Computed values

Ca3Ag2 (P4/mbm) by PET-OMat-S (machine-learned potential) → C44 19.08 GPa, Poisson's ratio ν_H in the Hill approximation 0.299, v_L (polycrystal) 3.517 km s⁻¹, aggregate shear-wave velocity V_S 1.882 km s⁻¹, θ_D from the mean sound velocity 203.0 K
trigonal Ta₂NbWC₂ (No. 156) by PET-OMat-S (machine-learned potential) → C44 94.18 GPa, Poisson's ratio ν_H in the Hill approximation 0.295, v_L (polycrystal) 5.444 km s⁻¹, aggregate shear-wave velocity V_S 2.935 km s⁻¹, θ_D from the mean sound velocity 407.8 K